Simulation summary

* Cu2AgVTe4 (P-42m): AM05 (remark: doubtful: the cell and its end members may not have kept one structure) energy of mixing from Cu3VTe4 and Ag3VTe4 in the P-43m structure -4.529 meV/atom